compound  space group  case  method  remark  result
BaSrAgGe  R3m  -  PBEsol  -  K$_{0}$ 18 GPa
Ti$_{2}$GaN  R$\bar{3}$m  -  PBEsol  -  directionally averaged resistivity–mean free path product 15.93 10⁻¹⁶ Ω m²; product of resistivity and electron mean free path in the ab plane 16.42 10⁻¹⁶ Ω m²; ρ × λ parallel to the c axis 15.04 10⁻¹⁶ Ω m²; ν (Hill average) 0.245; polycrystalline longitudinal elastic wave velocity v$_{l}$ 7.204 km/s; polycrystalline transverse sound velocity 4.186 km/s
In$_{2}$Al$_{2}$PAs$_{3}$  P3m1  under biaxial strain of +2.4% in the (10$\bar{1}$0) plane, other dimensions fixed  PBEsol  -  lowest optical phonon frequency at Γ (imaginary shown as negative) 41.59 cm⁻¹
NbMoSSe$_{3}$  P3m1  -  r2SCAN+D3(BJ)  without LO-TO splitting  highest-frequency Γ mode without LO–TO splitting 421 cm⁻¹
diamond cubic Sn  -  under biaxial strain of +2% in the (111) plane, other dimensions fixed  r2SCAN+SOC  -  density of electronic states g(E) within roughly 0.2 eV on either side of the Fermi level 0.054 states/eV per atom
ordered As$_{2}$Se$_{1.5}$Te$_{1.5}$  Cm  -  PBEsol+D3(BJ)  doubtful: it includes the strain energy of another functional's geometry  heat of formation -0.06 eV atom⁻¹
Ta3NbV2C6  P4mm  -  r2SCAN+SOC  -  atomic volume 10.5 Å3/atom
Ti$_{2}$GeO  R3m  -  r2SCAN-L  -  density of electronic states g(E) within roughly 0.2 eV on either side of the Fermi level 0.606 states/eV per atom; Fermi velocity averaged over the Fermi surface 2.660 10⁵ m/s
TaCoPtZn  I$\bar{4}$m2  -  PET-OMat-S (machine-learned potential)  -  elastic constant C$_{44}$ 91.07 GPa; ν (Hill average) 0.369
ordered AlP$_{0.25}$As$_{0.75}$  P$\bar{4}$m2  +1% equibiaxial strain in (001)  HSE06  -  calculated minimum direct energy gap 2.036 eV
BN  Fmm2  -  r2SCAN+rVV10  -  total-energy difference E − E_P63/mmc 1.95 meV per atom
Sr6ZrO8  Fm-3m  -  rigid-ion Morse (force field)  -  K$_{0}$ 71 GPa